Task: estimate the HSE06 ΔSCF on r²SCAN+rVV10 geometries result for a surface O atom (bonded to 2 Hf, and to Ga of the adsorbate; 0.3 Å below the adsorbate-free surface's top heavy atom) beside intact adsorbed GaMe3 on HfO2(001) (monoclinic, clean surface) (surface coverage 0.95 nm⁻²) (remark: its lab check passed, but had no case like this; the surface is metastable, as it has a lower form).
Answer: E_B(O 1s) (adsorbate-free surface E_vac = 0, calibrated to one experimental line) 535.51 eV and binding energy offset of the oxygen 1s photoemission peak from the substrate's own peak -0.54 eV